Simulation summary

We ran ωB97X-D3(BJ) on gaseous SiH(OMe)3⁺ (doublet, cation of: trimethoxysilane) and found that its largest O-Si-O angle is 116 degrees.